{"compound": "Hf2C", "space_group": "R-3m", "method": "DFT-r2SCAN", "energy of formation [eV/atom]": -0.74}